Formula & Space group & System & Theory & Density of states within about 0.4 eV of the Fermi level [states/eV per atom] \\
\hline
Si4C3Ge & Amm2 & Sb substituting for Ge, 1 in 4 & PBEsol & 0.108 \\